First-principles data

r2SCAN+rVV10 run on monoclinic La4N2Se3 (C2/c, no. 15), at 600 K finished: median phonon mean free path for heat conduction = 13 nm, median vg (heat carriers) = 2.2 km s⁻¹, τ_median of heat-conducting phonons = 5.1 ps
r²SCAN run on monoclinic CaBi2RuO8 (P2/m, no. 10), at 300 K finished: median phonon mean free path for heat conduction = 17 nm, median vg (heat carriers) = 2.8 km s⁻¹, τ_median of heat-conducting phonons = 6.3 ps